Crystal & Case & Functional & Remark & Result \\
\hline
reaction Rh(acac)(cod)* → Rh(CH3C(O)CHC(CH2)O)(cod)* + H* on Rh(111) precovered with 0.6 acac per nm² & 1.57 nm² cell, acac: acetylacetonate, cod: 1,5-cyclooctadiene & optB88-vdW//rev-vdW-DF2 & the same calculation in rev-vdW-DF2 missed its lab check on clean surfaces' barriers; any barrier to entering the layer is left out & E$_a$,app (from the gas-phase reactant) -2.21 eV \\
reaction Ru(EtCp)(dmpd)* → Ru(cyclo[C(CHCH3)CHCHCHCH])(dmpd)* + H* on Ru(0001) precovered with 3.8 NH per nm² & 1.59 nm² cell, dmpd: 2,4-dimethylpentadienyl & optB88-vdW//rev-vdW-DF2 & the same calculation in rev-vdW-DF2 missed its lab check on clean surfaces' barriers; any barrier to entering the layer is left out & E$_a$,app (from the gas-phase reactant) -0.23 eV \\
reaction HCOOH* → HCO* + OH* on Mo(110) precovered with 1.7 PhEt per nm² & 1.75 nm² cell, PhEt: ethylbenzene & r²SCAN+rVV10//rev-vdW-DF2 & the same calculation in rev-vdW-DF2 missed its lab check on clean surfaces' barriers; the search may have missed a lower arrangement of the layer; any barrier to entering the layer is left out & E$_a$,app (from the gas-phase reactant) -1.54 eV \\
N$_2$H$_4$* dissociation to NH$_2$NH* and H* on Ir(111) with 1.9 preadsorbed methylcyclopentadienyl groups per nm² & A = 1.61 nm² & rev-vdW-DF2 & this method missed its lab check on clean surfaces' barriers; any barrier to entering the layer is left out & E$_a$,app (from the gas-phase reactant) -0.51 eV \\
the reaction MoO2Cl2* → MoO2Cl* + Cl* on Si-terminated tetragonal MoSi2(112) precovered with 7.3 H per nm² & 1.24 nm² cell & RPBE//rev-vdW-DF2 & the surface itself rearranges; the layer rearranges into a higher form than its reference, and a lower one may exist & E$_a$,app (from the gas-phase reactant) -0.84 eV; E$_{TS}$(covered) − E$_{TS}$(clean), both relative to the gas phase 0.36 eV \\
the reaction SiCl3OCH(CH3)2* → SiCl2OCH(CH3)2* + Cl* on Si-terminated C54-TiSi2(111) & - & RPBE//rev-vdW-DF2 & - & E$_a$,app (from the gas-phase reactant) 1.26 eV \\
reaction Al(CH3CH(CH2)CH3)2(dmap)* → Al(CH3CH(CH2)CH3)2* + dmap* on Al-terminated θ-CuAl2(001) & dmap: 1-dimethylamino-2-propoxide & RPBE//rev-vdW-DF2 & the barrier may be too low, as DFT didn't follow the whole path; DFT didn't follow the whole path & E$_a$,app (from the gas-phase reactant) 0.79 eV \\